Computed values

O2 adsorbed on Ru(0001) precovered with 1.3 cod per nm² (1.59 nm² cell, cod: 1,5-cyclooctadiene) was studied in r2SCAN+rVV10//rev-vdW-DF2 (remark: the same calculation in rev-vdW-DF2 missed its lab check on clean surfaces; an adsorbed state may be short-lived; it may split as it lands), where its E_ads (negative if bound) equals -2.14 eV. Within HISS + transition-state theory with a kT/h prefactor, an O vacancy near the interface of GeO2 on Ge(001) (model 2) (1.5 Å into the Ge from interface 1, total charge 0, reaction: Ge-Ge + H2O → Ge-OH + H-Ge) (remark: one path at one site in one model; the products have a lower arrangement; not checked against measurements) is found to have a zero-point-corrected log10 of the reverse reaction rate in s⁻¹ at 125 °C of 3.5 and a zero-point-corrected log10 of the reverse reaction rate in s⁻¹ at 400 °C of 7.6.